crystal & symmetry & system & theory & remark & result \\
\hline
ilmenite-type cadmium metastannate & - & - & LDA & doubtful & hole conductivity effective mass (directional harmonic mean) 2.391 m_e \\
bromine trifluoride (BrF$_{3}$) & Cmc2$_{1}$, #36 & - & rev-vdW-DF2 & - & hole conductivity effective mass (directional harmonic mean) 1.921 m_e \\
Cd3PbS3Se & P3m1 & - & r²SCAN & - & hole conductivity effective mass (directional harmonic mean) 0.467 m_e \\
Ca$_{2}$O$_{6}$SnTi & I4/m, #87 & - & GGA-PBEsol & doubtful & hole conductivity effective mass (directional harmonic mean) 2.158 m_e \\
BiNbO$_{6}$Pb$_{2}$ & Amm2, #38 & -3% biaxial strain parallel to (010) & r²SCAN & - & hole conductivity effective mass (directional harmonic mean) 0.702 m_e; strain energy 9.180 meV/atom; half-trace of the in-plane stress tensor (compression negative) -3.011 GPa \\
In$_{3}$O$_{6}$Sc & R$\bar{3}$, #148 & R$\bar{3}$-ordered, unlike-pair fraction 50% & GGA-PBE & doubtful & hole conductivity effective mass (directional harmonic mean) 1.899 m_e \\
GeN$_{4}$Si$_{2}$ & P2$_{1}$/m, #11 & at 10 GPa & GFN1-xTB (tight binding) & - & hole conductivity effective mass (directional harmonic mean) 2.085 m_e \\
HfPt$_{2}$S$_{8}$Ti & C2/m, #12 & constrained to the HfTiSn$_{2}$S$_{8}$ lattice & GGA-PBE & doubtful & hole conductivity effective mass (directional harmonic mean) 0.551 m_e \\
wurtzite AlN & P63mc & -2.4% biaxial strain in the (10-10) plane, other dimensions held & GGA-PBE & - & hole conductivity effective mass (directional harmonic mean) 0.675 m_e; strain energy 18.60 meV/atom; half-trace of the in-plane stress tensor (compression negative) -12.06 GPa \\
LaLiMo$_{2}$O$_{8}$ & I$\bar{4}$, #82 & - & mBJ & doubtful & hole conductivity effective mass (directional harmonic mean) 2.652 m_e \\
Hf3Si3N8 & R3 & +1.5% uniaxial strain along [0001] & GGA-PBE & - & hole conductivity effective mass (directional harmonic mean) 2.059 m_e; strain energy 2.605 meV/atom; σ (uniaxial, tension positive) 4.795 GPa \\
chalcopyrite lithium indium sulfide & - & - & PBE+D3(BJ) & - & hole conductivity effective mass (directional harmonic mean) 0.582 m_e \\